DFT results

BaAl2Si2 (space group I4/mmm) | DFT (r2SCAN) | optical absorption per unit volume of a small spherical particle in water between 400 and 700 nm: 6.6 μm²/μm³ | optical absorption per unit volume of a small spherical particle in water between 700 and 1350 nm: 4.4 μm²/μm³
NbCo4Ag (space group F-43m) | DFT (r2SCAN) | optical absorption per unit volume of a small spherical particle in water between 400 and 700 nm: 11 μm²/μm³ | optical absorption per unit volume of a small spherical particle in water between 700 and 1350 nm: 3.8 μm²/μm³
MgCoRh2C (space group P4/mmm) | DFT (r2SCAN) | optical absorption per unit volume of a small spherical particle in water between 400 and 700 nm: 16 μm²/μm³ | optical absorption per unit volume of a small spherical particle in water between 700 and 1350 nm: 3.6 μm²/μm³
Hf2TaAg (space group P4/mmm) | DFT (r2SCAN) | optical absorption per unit volume of a small spherical particle in water between 400 and 700 nm: 17 μm²/μm³ | optical absorption per unit volume of a small spherical particle in water between 700 and 1350 nm: 4.2 μm²/μm³
LaPd8Al4 (space group I4/mmm) | DFT (r2SCAN) | optical absorption per unit volume of a small spherical particle in water between 400 and 700 nm: 19 μm²/μm³ | optical absorption per unit volume of a small spherical particle in water between 700 and 1350 nm: 5.3 μm²/μm³
Sr2MgRh2 (space group P4/mbm) | DFT (r2SCAN) | optical absorption per unit volume of a small spherical particle in water between 400 and 700 nm: 17 μm²/μm³ | optical absorption per unit volume of a small spherical particle in water between 700 and 1350 nm: 5.7 μm²/μm³
ScNi2B4 (space group Immm) | DFT (r2SCAN) | optical absorption per unit volume of a small spherical particle in water between 400 and 700 nm: 15 μm²/μm³ | optical absorption per unit volume of a small spherical particle in water between 700 and 1350 nm: 4.7 μm²/μm³
Y6Ag5Sn (space group Immm) | DFT (r2SCAN) | optical absorption per unit volume of a small spherical particle in water between 400 and 700 nm: 23 μm²/μm³ | optical absorption per unit volume of a small spherical particle in water between 700 and 1350 nm: 9.0 μm²/μm³
Pt2FeAl (space group Pmmn) | DFT (r2SCAN) | optical absorption per unit volume of a small spherical particle in water between 400 and 700 nm: 14 μm²/μm³ | optical absorption per unit volume of a small spherical particle in water between 700 and 1350 nm: 4.2 μm²/μm³
YScNi2 (space group Fm-3m) | DFT (r2SCAN) | optical absorption per unit volume of a small spherical particle in water between 400 and 700 nm: 21 μm²/μm³ | optical absorption per unit volume of a small spherical particle in water between 700 and 1350 nm: 8.7 μm²/μm³
Ba3Ag4Au2 (space group C2/m) | DFT (r2SCAN) | optical absorption per unit volume of a small spherical particle in water between 400 and 700 nm: 32 μm²/μm³ | optical absorption per unit volume of a small spherical particle in water between 700 and 1350 nm: 8.5 μm²/μm³
ordered Ta2Se0.5S0.5 (space group P4mm) | r2SCAN+rVV10 | optical absorption per unit volume of a small spherical particle in water between 400 and 700 nm: 16 μm²/μm³ | optical absorption per unit volume of a small spherical particle in water between 700 and 1350 nm: 4.3 μm²/μm³
CaAgZn3 (space group I4mm) | DFT (r2SCAN) | optical absorption per unit volume of a small spherical particle in water between 400 and 700 nm: 22 μm²/μm³ | optical absorption per unit volume of a small spherical particle in water between 700 and 1350 nm: 2.3 μm²/μm³
BaPdSb (space group P-6m2) | r2SCAN+rVV10 | optical absorption per unit volume of a small spherical particle in water between 400 and 700 nm: 29 μm²/μm³ | optical absorption per unit volume of a small spherical particle in water between 700 and 1350 nm: 8.0 μm²/μm³
HfCo4Ru (space group F-43m) | DFT (r2SCAN) | optical absorption per unit volume of a small spherical particle in water between 400 and 700 nm: 11 μm²/μm³ | optical absorption per unit volume of a small spherical particle in water between 700 and 1350 nm: 3.8 μm²/μm³
MgPd2Te (space group P4/mmm) | DFT (r2SCAN) | optical absorption per unit volume of a small spherical particle in water between 400 and 700 nm: 18 μm²/μm³ | optical absorption per unit volume of a small spherical particle in water between 700 and 1350 nm: 9.6 μm²/μm³
Y4NSe2S (space group P2/m) | DFT (r2SCAN) | optical absorption per unit volume of a small spherical particle in water between 400 and 700 nm: 29 μm²/μm³ | optical absorption per unit volume of a small spherical particle in water between 700 and 1350 nm: 8.7 μm²/μm³
YPt4Zn2Al (space group R-3m) | DFT (r2SCAN) | optical absorption per unit volume of a small spherical particle in water between 400 and 700 nm: 22 μm²/μm³ | optical absorption per unit volume of a small spherical particle in water between 700 and 1350 nm: 4.0 μm²/μm³
ScFePH (space group P4/nmm) | DFT (r2SCAN) | optical absorption per unit volume of a small spherical particle in water between 400 and 700 nm: 19 μm²/μm³ | optical absorption per unit volume of a small spherical particle in water between 700 and 1350 nm: 4.9 μm²/μm³
CrMnFe (space group P3m1) | DFT (r2SCAN) | optical absorption per unit volume of a small spherical particle in water between 400 and 700 nm: 11 μm²/μm³ | optical absorption per unit volume of a small spherical particle in water between 700 and 1350 nm: 4.7 μm²/μm³
MgNbIrCu (space group F-43m) | DFT (r2SCAN) | optical absorption per unit volume of a small spherical particle in water between 400 and 700 nm: 12 μm²/μm³ | optical absorption per unit volume of a small spherical particle in water between 700 and 1350 nm: 3.8 μm²/μm³
ScMg2Zr4 (space group Cmmm) | DFT (r2SCAN) | optical absorption per unit volume of a small spherical particle in water between 400 and 700 nm: 16 μm²/μm³ | optical absorption per unit volume of a small spherical particle in water between 700 and 1350 nm: 4.2 μm²/μm³
Hf2Co3Ir (space group R-3m) | DFT (r2SCAN) | optical absorption per unit volume of a small spherical particle in water between 400 and 700 nm: 11 μm²/μm³ | optical absorption per unit volume of a small spherical particle in water between 700 and 1350 nm: 3.7 μm²/μm³
Zr4AlN2 (space group Cmcm) | DFT (r2SCAN) | optical absorption per unit volume of a small spherical particle in water between 400 and 700 nm: 16 μm²/μm³ | optical absorption per unit volume of a small spherical particle in water between 700 and 1350 nm: 5.7 μm²/μm³
SnAsSe3 (space group P63mc) | r2SCAN+rVV10 | optical absorption per unit volume of a small spherical particle in water between 400 and 700 nm: 8.9 μm²/μm³ | optical absorption per unit volume of a small spherical particle in water between 700 and 1350 nm: 2.4 μm²/μm³
In2SnSe (space group I-42d) | r2SCAN+rVV10 | optical absorption per unit volume of a small spherical particle in water between 400 and 700 nm: 12 μm²/μm³ | optical absorption per unit volume of a small spherical particle in water between 700 and 1350 nm: 2.5 μm²/μm³
La2MgPd2 (space group P4/mbm) | DFT (r2SCAN) | optical absorption per unit volume of a small spherical particle in water between 400 and 700 nm: 22 μm²/μm³ | optical absorption per unit volume of a small spherical particle in water between 700 and 1350 nm: 5.4 μm²/μm³
MgIn (space group I41/amd) | DFT (r2SCAN) | optical absorption per unit volume of a small spherical particle in water between 400 and 700 nm: 4.8 μm²/μm³ | optical absorption per unit volume of a small spherical particle in water between 700 and 1350 nm: 2.0 μm²/μm³
Ni6ZnAl5 (space group Cmmm) | DFT (r2SCAN) | optical absorption per unit volume of a small spherical particle in water between 400 and 700 nm: 22 μm²/μm³ | optical absorption per unit volume of a small spherical particle in water between 700 and 1350 nm: 8.3 μm²/μm³
ordered LaPt2Sn0.5Si1.5 (space group P-4m2) | DFT (r2SCAN) | optical absorption per unit volume of a small spherical particle in water between 400 and 700 nm: 22 μm²/μm³ | optical absorption per unit volume of a small spherical particle in water between 700 and 1350 nm: 7.1 μm²/μm³
La2NiZn3Ga4 (space group P-4m2) | DFT (r2SCAN) | optical absorption per unit volume of a small spherical particle in water between 400 and 700 nm: 16 μm²/μm³ | optical absorption per unit volume of a small spherical particle in water between 700 and 1350 nm: 5.8 μm²/μm³
LaRhSn (space group Pnma) | DFT (r2SCAN) | optical absorption per unit volume of a small spherical particle in water between 400 and 700 nm: 14 μm²/μm³ | optical absorption per unit volume of a small spherical particle in water between 700 and 1350 nm: 5.6 μm²/μm³